{"compound": "unsupported 6-cation-layer ZrO2 (-111) slab cleaved from the monoclinic P21/c phase", "system": "with 2 H2O taken up on each face, doped with 2 N for O and 1 O vacancy per 44 Å² cell, dopants in the outermost cation layer", "method": "r²SCAN+rVV10", "remark": "this method missed its lab check", "segregation energy from the film's middle (negative if favorable) [eV per N]": -2.064}